Computed values

Compound, Symmetry, System, Method, Remark, Theoretical min. direct gap [eV]
Sr₃Mg₂P₄, C2/m, "biaxially strained by +2% in the (100) plane, cell otherwise fixed", r2SCAN, doubtful: the gap is so narrow that the bands may be crossed or inverted, 0.162
LaGeNbO₆, P3̄1c, -, r2SCAN, -, 3.607